{"formula": "CdZn3SeS2Te", "sg": "Cm", "xc": "PBEsol", "formation energy [eV/atom]": -0.57}
{"formula": "Cu₃SeF₂", "sg": "Immm", "xc": "SevenNet-0 (machine-learned potential)", "remark": "doubtful: it relaxed to a cell whose proportions differ from the given one's by over 8%", "formation energy [eV/atom]": -0.72}